Simulation summary

With PBE, we obtain for LiNbWO6 [R3] a static ε<sub>r</sub> of 44.0.

Calculations on Li2O [Fm-3m] (+3.6% biaxial strain in the (001) plane) with PBEsol yield a static ε<sub>r</sub> of 8.5. When unstrained Li2O (Fm-3m) is measured, the static permittivity is 8.8 (polycrystal, 298 K).